Simulation summary

Q: What does PBE0-D3(BJ)//ωB97X-D3(BJ) give for Cu(Me-amd) + H → Cu(CH<sub>3</sub>NC(CH<sub>3</sub>)NCH<sub>2</sub>) + H<sub>2</sub> in the gas phase (Me-amd: N,N'-dimethylacetamidinate) (remark: the same calculation in ωB97M-V missed its lab check on activation energies)?
A: The activation enthalpy ΔH‡ at 298 K for the doublet pathway from isolated reactants is -91.5 kJ mol⁻¹.

Q: What does PBE0-D3(BJ)//ωB97X-D3(BJ) give for the gas-phase ligand exchange Ti(CH3)Cl3 + SiH(CH3)3 → TiH(CH3)Cl2 + SiCl(CH3)3 (remark: not checked against measurements)?
A: The activation enthalpy ΔH‡ at 298 K for the singlet pathway from isolated reactants is 87.2 kJ mol⁻¹.

Task: estimate the PBE0-D3(BJ)//ωB97X-D3(BJ) result for the insertion reaction Sn(CH<sub>3</sub>)<sub>4</sub> + SiHCl → Sn(SiHClCH<sub>3</sub>)(CH<sub>3</sub>)<sub>3</sub> in the gas phase (remark: the same calculation in ωB97M-V missed its lab check on activation energies).
Answer: activation enthalpy ΔH‡ at 298 K for the singlet pathway from isolated reactants -3.4 kJ mol⁻¹

Task: estimate the PBE0-D3(BJ)//ωB97X-D3(BJ) result for the gas-phase abstraction Al(C2H5)3 + NH2 → Al(CH3CH)(C2H5)2 + NH3 (remark: the same calculation in ωB97M-V missed its lab check on activation energies; the saddle lies below the separated products).
Answer: activation enthalpy ΔH‡ at 298 K for the doublet pathway from isolated reactants -78.9 kJ mol⁻¹